Simulation summary

Within PBEsol+U, the thallium manganese tin fluoride Tl4MnSnF12 [R-3m, rhombohedral] is found to have a maximum local spin moment of 2.967 μB. Within DFT-HSE06, MgCu2ZnO4 [Pmm2] (remark: doubtful) is found to have a maximum local spin moment of 0.690 μB. the potassium manganese iodide K2MnI6 [Fm-3m, cubic] was studied in DFT-PBEsol, where its maximum local spin moment equals 3.274 μB. the magnesium manganese tungsten oxide Mg2MnWO6 [P21/c, monoclinic] (ferromagnetic) was studied in DFT-r2SCAN, where its maximum local spin moment equals 4.427 μB. Y5Mn3Sb8 [R-3m] was studied in DFT-HSE06, where its maximum local spin moment equals 4.354 μB. the Mn-Co-Sn compound MnCoSn2 [P6/mmm, hexagonal] (parallel spins) was studied in DFT-PBEsol, where its maximum local spin moment equals 2.139 μB, its density of states within about 0.4 eV of the Fermi energy equals 0.916 states/eV per atom and its spin polarisation in the vicinity of the Fermi level equals -4.90 %. Within r2SCAN+rVV10, ScInGaCrO6 [R3, rhombohedral] is found to have a maximum local spin moment of 2.560 μB. Within DFT-PBE, the Nb-V-Ga-Sn compound Nb3V2Ga4Sn2 [Pmmn, orthorhombic] is found to have a maximum local spin moment of 0.000 μB.